At the HSE06-D3(BJ)//r2SCAN+rVV10 level, the reaction [C2H3O2]* + MoOCl4 → Cl* + [C2H3O2]MoOCl3 at a full inhibitor layer of acetic acid (bound by AcOH + OH* → C2H3O2* + H2O; 3.4 per nm²) on a-SiO2 with a surface OH coverage of 4.1 per nm² (A = 1.45 nm² per cell) (remark: not checked against measurements; an unconfirmed saddle; one patch of a glass that a learned potential made; the slab has a lower form) shows an apparent barrier (transition state vs. separated reactants) of 0.88 eV and a ΔE‡ (from the adsorbed state) of 1.92 eV.
At the rev-vdW-DF2//r2SCAN+rVV10 level, the reaction HfCl4 → HfCl3* + Cl* at a full inhibitor layer of ethanol (bound by EtOH → C2H5O* + ½ H2; 6.7 per nm²) on bare (100) face of TiN (A = 1.78 nm² per cell) (remark: not checked against measurements; from a constrained structure, not a true saddle; the top may be a constrained point on the way into the layer) shows an apparent barrier (transition state vs. separated reactants) of 1.11 eV and a shift of the transition-state energy by the inhibitor, inhibited less uninhibited surface, each at its best site of 2.77 eV.
At the ωB97M-V//r2SCAN+rVV10 level, the reaction OH* + triazole → C2H2N3* + H2O (triazole = 1,2,4-triazole) on amorphous Al2O3 with 7.2 OH per nm² (1.11 nm² cell) (remark: r2SCAN+rVV10 missed its lab check on barriers; a lower path may exist; one patch of a glass that a learned potential made; other bonds change too; the slab has a lower form) shows an apparent barrier (transition state vs. separated reactants) of -0.57 eV.
At the r2SCAN+rVV10 level, the reaction Mo(MeCp)(CO)2(NO) → O* + C8H7MoNO2* (Mo(MeCp)(CO)2(NO) = dicarbonyl(methylcyclopentadienyl)(nitrosyl)molybdenum) at a full inhibitor layer of acetic acid (bound by AcOH → C2H3O2* + ½ H2; 7.4 per nm²) on clean W(110) (A = 1.48 nm² per cell) (remark: not checked against measurements; from a constrained structure, not a true saddle; the inhibitors move aside, over an unknown barrier) shows an apparent barrier (transition state vs. separated reactants) of 3.68 eV and a ΔE‡ (from the adsorbed state) of 4.21 eV.
At the r2SCAN+rVV10 level, the reaction Ru(EtCp)2 → C14H17Ru* + H* (by C-H scission; Ru(EtCp)2 = bis(ethylcyclopentadienyl)ruthenium) at a full inhibitor layer of methanethiol (bound by MeSH → CH3S* + ½ H2; 6.3 per nm²) on bare Ru(0001) (1.57 nm² cell) (remark: not checked against measurements; a spectator ligand has slipped on or left its metal; the inhibitors move aside, over an unknown barrier) shows an apparent barrier (transition state vs. separated reactants) of 2.75 eV, a ΔE‡ (from the adsorbed state) of 3.43 eV, a shift of the transition-state energy by the inhibitor, inhibited less uninhibited surface, each at its best site of 5.04 eV and a reaction energy from the separated reactants to the adsorbed products of 2.48 eV.
At the r2SCAN+rVV10 level, the reaction SiH3(NiPr2) → SiH3* + NiPr2* (SiH3(NiPr2) = (diisopropylamino)silane) at a full inhibitor layer of aniline (bound by aniline → C6H6N* + ½ H2; 2.6 per nm²) on clean Mo(110) (A = 1.54 nm² per cell) (remark: not checked against measurements; from a constrained structure, not a true saddle; the inhibitors move aside, over an unknown barrier) shows an apparent barrier (transition state vs. separated reactants) of 4.09 eV, a ΔE‡ (from the adsorbed state) of 4.68 eV and a shift of the transition-state energy by the inhibitor, inhibited less uninhibited surface, each at its best site of 6.82 eV.
At the rev-vdW-DF2//r2SCAN+rVV10 level, the reaction O-[C3H9Si]* + MoO2Cl2 → O-MoOCl2(O[C3H9Si])* at a full inhibitor layer of (dimethylamino)trimethylsilane (bound by SiMe3(NMe2) + H* → SiC3H9* + C2H7N; 2.0 per nm²) on β-Si3N4(0001) with mixed OH/NH termination (6.0 and 6.0 groups per nm², respectively) (A = 1.50 nm² per cell) (remark: not checked against measurements; the slab has a lower form) shows an apparent barrier (transition state vs. separated reactants) of 1.93 eV, a ΔE‡ (from the adsorbed state) of 2.22 eV and a reaction energy from the separated reactants to the adsorbed products of -0.14 eV.
According to r2SCAN on r2SCAN+rVV10 geometries, the reaction Si-O + NH3 → Si-NH2 + H-O of one molecule with one Si-O bond in carbon-doped oxide (SiCOH) with one CH3 per Si (amorphous Si22C22O33H66 model) (one bond chosen as representative, 1.63 Å long, coordination 3 O + 1 C at the attacked Si and 2 Si at the leaving O, angle at that O 148°) (remark: barely checked against measurements; the glass is a bond-switching model; probably about 0.2 eV too low, to judge by coupled cluster on molecules) has a transition state energy E_TS (referenced to the free gas and pristine glass) of 1.79 eV and a barrier height from the molecule's lowest-energy configuration adjacent to the bond of 1.64 eV.
At the HSE06-D3(BJ)//r2SCAN+rVV10 level, the reaction O-[C5H13O2Si]* + Hf(NMe2)4 → O-Hf(NMe2)3* + [C5H13O2Si]NMe2* (Hf(NMe2)4 = tetrakis(dimethylamido)hafnium) at a full inhibitor layer of trimethoxy(propyl)silane (bound by Si(nPr)(OMe)3 + H* → SiC5H13O2* + CH4O; 2.5 per nm²) on amorphous HfO2 with 6.7 OH per nm² (1.19 nm² cell) (remark: not checked against measurements; from a constrained structure, not a true saddle; one patch of a glass that a learned potential made) shows an apparent barrier (transition state vs. separated reactants) of 2.93 eV and a ΔE‡ (from the adsorbed state) of 3.63 eV.
According to optB88-vdW//r2SCAN+rVV10, the reaction Ru(dmbd)(CO)3 → Ru(CO)3* + dmbd* (Ru(dmbd)(CO)3 = tricarbonyl(2,3-dimethylbutadiene)ruthenium) at a full inhibitor layer of butylphosphonic acid (bound by BuPO3H2 → PC4H10O3* + ½ H2; 5.4 per nm²) on clean Cu(111) (A = 1.48 nm² per cell) (remark: not checked against measurements; a surface atom is drawn up, over an unknown barrier; its electronic state is in doubt; the top may be a constrained point on the way into the layer) has an apparent barrier (transition state vs. separated reactants) of 2.89 eV.
At the optB88-vdW//r2SCAN+rVV10 level, the reaction O-H* + MoO2Cl2 → O-MoO2Cl* + HCl at a full inhibitor layer of acetylacetone (enol) (bound by Hacac + OH* → C5H7O2* + H2O; 3.0 per nm²) on hydroxylated m-ZrO2(-111) with 4.5 bridging OH/nm² (A = 1.33 nm² per cell) (remark: not checked against measurements) shows an apparent barrier (transition state vs. separated reactants) of 0.39 eV, a ΔE‡ (from the adsorbed state) of 1.11 eV, a shift of the transition-state energy by the inhibitor, inhibited less uninhibited surface, each at its best site of 2.25 eV, a reaction energy from the separated reactants to the adsorbed products of -0.50 eV and an energy of the separated products relative to the separated reactants of 0.01 eV.